Computed values

crystal & space group & system & functional & remark & result & measured \\
\hline
Zr$_4$Ta & #2 & - & EAM (force field) & - & highest Gamma-point phonon wavenumber of the calculated cell 206.4 cm-1 & - \\
MgSi2 & R-3m & - & DFT-LDA & - & average volume per atom 18.5 A^3/atom & - \\
MgAuZn & #6 & - & AM05 & - & density of states N(E) averaged over approximately E$_F$ ± 0.2 eV 0.305 states/eV per atom & - \\
AuGaSe$_2$O$_8$ & #12 & - & r²SCAN+D4 & - & average volume per atom 14.8 A^3/atom & - \\
Ti2GaSn & I-4m2 & - & GGA-PBEsol & without LO-TO splitting & highest-frequency Γ mode without LO–TO splitting 299 cm-1 & - \\
Ga$_2$InSb$_2$ & #164 & - & r²SCAN & - & electrical resistivity at 300 K 35.5 uOhm cm & - \\
PbTe$_2$ & #140 & [110]–[001] shear strain: +2.25% & GFN1-xTB (tight binding) & - & wavenumber of the lowest-lying optical phonon at the Brillouin zone centre (negative if imaginary) -54.50 cm-1 & - \\
MnCo$_2$Sn & #225 & - & r²SCAN+rVV10 & - & calculated electronic band gap 0.00 eV & - \\
Cd$_2$Zn$_3$O$_5$ & #44 & - & HSE & - & calculated direct band gap 1.611 eV & Cd0.4Zn0.6O (alloy, wurtzite, P63mc): optical gap 2.95 eV (direct, electrodeposited polycrystalline film, optical transmission) \\
Ir2ZnGa & P4/mmm & - & LDA (VWN) & - & calculated electronic band gap 0.00 eV & - \\
Rh$_3$PtAl$_4$ & #47 & at a pressure of 6 GPa & HSE12 & without LO-TO splitting & highest-frequency Γ mode without LO–TO splitting 356 cm-1 & - \\
CaHOF & #160 & - & r²SCAN & - & static relative permittivity 5.2 & - \\
Au$_2$HgSiS$_3$Te & #8 & (001) biaxial strain, ε$_∥$ = +2.25%, ε$_⊥$ = 0 & r²SCAN & - & average distance from each atom to its closest neighbor 2.314 angstrom; shortest Te–X distance (X in the first shell) 2.557 angstrom; longest Te bond length in the first coordination shell 3.080 angstrom & - \\
BeCd$_4$S$_5$ & #82 & at a pressure of 0.5 GPa & r²SCAN & - & wavenumber of the lowest-lying optical phonon at the Brillouin zone centre (negative if imaginary) 62.61 cm-1; average high-frequency dielectric constant 5.455; long-wavelength index of refraction (isotropic average) 2.336; optical anisotropy Δn (n$_e$ − n$_o$) 0.009 & - \\
BaHBrCl & Pm & -0.5% biaxial strain in the (001) plane & MACE-MPA-0 (machine-learned potential) & - & total energy per atom referenced to zero strain 0.081 meV atom⁻¹; average in-plane normal stress (+ tensile, − compressive) -0.132 GPa & - \\
HfScB$_4$ & #191 & - & mBEEF & - & average volume per atom 9.9 A^3/atom & - \\
TaNbC$_2$ & #141 & - & PET-OMat-S (machine-learned potential) & without LO-TO splitting & highest-frequency Γ mode without LO–TO splitting 595 cm-1 & - \\
AuAlSe$_2$ & #166 & same cell size and shape as AuAlS$_2$ & r²SCAN & - & static relative permittivity 9.6 & - \\
Ca2Sb2O7 & C2/m & - & DFT-LDA & - & harmonic average of the effective mass of holes over crystal directions 1.982 mₑ & - \\
Y$_2$Cu$_2$GeSn & #187 & - & SevenNet-l3i5 (machine-learned potential) & - & K$_0$ 79 GPa & - \\
Ti$_4$MoWAl$_6$ & #12 & - & SCAN+rVV10 & - & density of states N(E) averaged over approximately E$_F$ ± 0.4 eV 0.586 states/eV per atom & - \\
ZnSc2HfO6 & R-3 & - & r²SCAN & - & harmonic average of the effective mass of holes over crystal directions 1.256 mₑ & - \\
wurtzite-kesterite silver zinc tin sulfide & - & - & GGA-PBEsol & - & K$_0$ 65 GPa & - \\
CoFe$_2$Cu$_2$ & #10 & - & PET-OMat-S (machine-learned potential) & - & K$_0$ 161 GPa & - \\
AlSiCN & #156 & +2.4% (0001) biaxial strain & HSE06+BSE & - & BSE refractive index at 589 nm 2.531 & - \\
TaW$_5$Nb$_2$ & #139 & - & r²SCAN+SOC & - & average volume per atom 16.6 A^3/atom & - \\
In$_3$Al$_2$Sb$_5$ & #44 & - & GGA-PBEsol & without LO-TO splitting & highest-frequency Γ mode without LO–TO splitting 301 cm-1 & - \\
Y2SiGe & Amm2 & - & revTPSS & - & density of states N(E) averaged over approximately E$_F$ ± 0.4 eV 0.515 states/eV per atom & - \\
MgHfZrIn & #10 & - & HISS & - & calculated electronic band gap 0.00 eV & - \\
Sr$_2$CuO$_4$ & #139 & at a pressure of 16 GPa & PET-MAD-S 1.6 (machine-learned potential) & without LO-TO splitting & highest-frequency Γ mode without LO–TO splitting 705 cm-1 & - \\
In$_5$As$_4$Sb & #119 & - & GGA-PBEsol & without LO-TO splitting & highest-frequency Γ mode without LO–TO splitting 217 cm-1 & - \\
ZrNbAs & #139 & -1.6% (001) biaxial strain & TM & - & calculated electronic band gap 0.00 eV & - \\